{"formula": "Cl substituting for Al at the Σ5 (310)[001] symmetric tilt grain boundary in θ-CuAl2", "case": "1.1 solute atoms per nm²", "xc": "RPBE", "remark": "not checked against measurements; may include another fault beside the boundary", "E_seg at the most stable site vs. the same site type in bulk CuAl2 (negative if bound) [eV]": -1.19}